Computed values

We ran r²SCAN on the (132) face of Sr₁₃Rh₂ (P1̄, triclinic) (terminated by 2 Sr, with Sr₉Rh₂ beneath) and found that its surface energy σ is 0.41 J/m2.

When the (110) face of AgNTe₂ (Cmmm, orthorhombic) (terminated by half a plane of Te, with Ag, pattern: 1 of 2 that end so beneath) is calculated with r²SCAN+rVV10, the surface energy σ is 0.27 J/m2.

We ran r²SCAN on the (111) face of ScHf₆N₈ (Fm3̄m, cubic) (terminated by half a plane of Hf, with 4 N beneath) and found that its surface energy σ is 2.70 J/m2.

When the (010) face of marcasite-type OsAs₂ (As-terminated, with Os beneath) is calculated with r²SCAN, the surface energy σ is 1.64 J/m2.